Computed values

near-interface Al_Hf in an a-HfO2/a-InGaZn4O7 stack (1.0 Å into the amorphous HfO2 from interface 1, at a site bonded to 5 O) was studied in DFT-HSE06 (remark: one site in one model; a metastable level; this method missed its lab check), where its ε(0/-1) − E_VBM, a-InGaZn4O7 equals 1.04 eV, its E_C − E_t (0/-1, a-InGaZn4O7) equals 1.44 eV, its ε(0/-1) − E_VBM, a-HfO2 equals 0.77 eV and its E_C − E_t (0/-1, a-HfO2) equals 4.78 eV.
Within DFT-HSE06, interstitial oxygen near the interface between amorphous Al2O3 and the underlying amorphous InGaZn4O7 (4.3 Å into the amorphous InGaZn4O7 from interface 1, bonded to 1 Ga + 1 In + 2 Zn at charge 0, bonded to 2 Al + 1 In + 1 Zn at charge -2) (remark: one site in one model; the glass itself may hold the carrier; includes a wider rearrangement of the stack; the defect moves or rebonds away from this site; not converged with the cell's size; its depth differs with its charge; this method missed its lab check) is found to have an ε(0/-2) − E_VBM, a-InGaZn4O7 of 1.59 eV, an E_C − E_t (0/-2, a-InGaZn4O7) of 0.89 eV, an ε(0/-2) − E_VBM, a-Al2O3 of 1.38 eV and an E_C − E_t (0/-2, a-Al2O3) of 4.06 eV.